Simulation summary

HSE06-D3//r2SCAN+rVV10 gives AlMe2Cl adsorbed on amorphous Al2O3 with 7.2 OH per nm² (intact molecule, surface coverage 0.90 nm^-2) (remark: not checked against measurements; one small patch, and a learned potential made the glass; counts from the monomer, though the vapour can be largely dimers; the surface is metastable, as it has a lower form; a bond of the surface opens) an energy of adsorption, negative when adsorption is favorable of -2.32 eV.